Calculated properties

At the r²SCAN level, the Σ59 (7-13)[11-2] symmetric tilt grain boundary in fcc Ir shows a shortest Ir-Ir distance of 2.48 Å.
According to rev-vdW-DF2, rutile-type iridium dioxide has a shortest Ir-Ir distance of 3.179 Å, a shortest Ir-O distance of 1.965 Å and a shortest O-O distance of 2.436 Å.
At the rev-vdW-DF2 level, Ir4Si5 (P21/m) shows a shortest Ir-Ir distance of 2.863 Å, a shortest Ir-Si distance of 2.309 Å and a shortest Si-Si distance of 2.617 Å.
At the rev-vdW-DF2 level, MnP-type IrSi (Pnma) (remark: has imaginary modes) shows a shortest Ir-Ir distance of 2.835 Å, a shortest Ir-Si distance of 2.418 Å and a shortest Si-Si distance of 2.738 Å.